Calculated properties

Calculations on MgSnP2O8 (space group C2/m) with GW (G0W0 from PBEsol) yield a computed largest gap near E$_{F}$ of 5.682 eV and a computed ε(lowest unoccupied) − ε(highest occupied) of 5.682 eV.

With rVV10, we obtain for a neutral V$_\text{Te}$ center (next to 1 Bi and 2 Sb) in Bi$_{3}$SbS$_{2}$Te$_{4}$ (space group P1, no. 1) (30-atom cell) a computed largest gap near E$_{F}$ of 0.477 eV and a computed ε(lowest unoccupied) − ε(highest occupied) of 0.477 eV.

With r2SCAN+D3(BJ)-ATM, we obtain for Li$_{7}$TaO$_{6}$ (space group R3, no. 146) a computed largest gap near E$_{F}$ of 5.066 eV and a computed ε(lowest unoccupied) − ε(highest occupied) of 5.066 eV.

Calculations on ScAu$_{3}$O$_{6}$ (space group P$\bar{1}$, no. 2) with DSH yield a computed largest gap near E$_{F}$ of 3.305 eV and a computed ε(lowest unoccupied) − ε(highest occupied) of 3.305 eV.

With DFT (PBEsol), we obtain for a S$_\text{O}$ center in FrHO (space group Cmc2$_{1}$, no. 36) (25% S) a computed largest gap near E$_{F}$ of 1.670 eV and a computed ε(lowest unoccupied) − ε(highest occupied) of 1.670 eV.

With hybrid DFT (HSE06), we obtain for a Si$_\text{Ge}$ center in LiScPtGe (space group F$\bar{4}$3m, no. 216) (1 in 8) a computed largest gap near E$_{F}$ of 1.376 eV and a computed ε(lowest unoccupied) − ε(highest occupied) of 1.376 eV.

With hybrid DFT (HSE06), we obtain for C substituting for N in Y3NO3 (space group R-3m) (1 in 4) a computed largest gap near E$_{F}$ of 1.641 eV, a computed ε(lowest unoccupied) − ε(highest occupied) of 0.000 eV, a total spin magnetic moment of the cell of 1 Bohr magnetons and a largest on-site spin moment of 0.368 Bohr magnetons.

With hybrid DFT (HSE06), we obtain for a neutral V$_\text{Mg}$ center (site 2 of 2) in Mg$_{2}$Cd$_{4}$HgSe$_{7}$ (space group R3m, no. 160) (42-atom cell) (remark: doubtful: the moment doesn't fit the electron count, so bands are partly filled on this k-mesh) a computed largest gap near E$_{F}$ of 0.932 eV, a computed ε(lowest unoccupied) − ε(highest occupied) of 0.000 eV, a total spin magnetic moment of the cell of 1.649 Bohr magnetons and a largest on-site spin moment of 0.337 Bohr magnetons.